Benchmark for K2NaPdF6 (I4/mmm)

Density. Calculations give 3.58 g/cm³ with DFT-r2SCAN. In the lab it is 3.56 g/cm³ (tetragonal, calculated from X-ray cell).